r²SCAN gives tetragonal Ca2Zn4In3Ga (P-4m2) a magnitude of the Ga quadrupole coupling constant of 17.8 MHz and a position of the highest-frequency peak in the gallium NQR spectrum of 8.89 MHz.

r²SCAN gives CaLa2In3 (P-3m1) an EFG tensor eigenvalue Vzz for Ca of 0.31 ×10²¹ V/m², an asymmetry parameter of the electric field gradient at Ca of 0.00, a magnitude of the Ca quadrupole coupling constant of 0.303 MHz and a position of the highest-frequency peak in the calcium NQR spectrum of 0.065 MHz.

r²SCAN gives tetragonal Cr3FeNi12 (P4/mmm) a magnetic moment of 0.91 μB/atom.

r2SCAN+rVV10 predicts that C15H13KN2OS2 (P-1) has a number of 2p electrons per nitrogen atom in filled states of 3.4, a barycentre of the filled part of the N 2p band referenced to the valence band edge Ev of -3.99 eV, a number of 1s electrons per hydrogen atom in filled states of 0.7, a barycentre of the filled part of the H 1s band referenced to the valence band edge Ev of -6.25 eV, a number of 3p electrons per sulfur atom in filled states of 4.4 and a barycentre of the filled part of the S 3p band referenced to the valence band edge Ev of -1.62 eV.